{"compound": "Mn2VO3(PO4)", "space_group": "Cm", "system": "neutral O vacancy, O-rich", "method": "r2SCAN+U", "formation energy [eV]": 4.54}
{"compound": "Ca2TiO4", "space_group": "I4/mmm", "system": "neutral O vacancy, O-rich", "method": "r2SCAN", "formation energy [eV]": 4.27}